## Sn4P3(10-17) (space group #166)
DFT (r2SCAN) results
surface energy: 0.4 J/m²

## Li2SrTa2O7 (space group I4/mmm), (001) surface
DFT (r2SCAN) results
surface energy: 0.9 J/m²